formula  system  theory  remark  harmonic frequency ω of the band's lowest-frequency mode [1/cm]  max. harmonic freq. in the band [1/cm]
α-cristobalite SiO2(101) with a single-silanol density of 4.9 nm⁻²  band of the symmetric N-C stretch of CH3 bonded to N (the higher in wavenumber of 2 such; 2 modes per cell) at the reacting site after the step Al-O-H* + Hf(NMe2)4 → Al-O-Hf(NMe2)3* + HNMe2 (earlier: AlMe3 monomer binds at O-H and loses Me as CH4, then H2O replaces the grafted group's Me with OH, releasing CH4 (twice)), A_cell = 1.6 nm²  r²SCAN+rVV10  such values missed their lab check in r2SCAN+rVV10; the product may have lower forms  969  994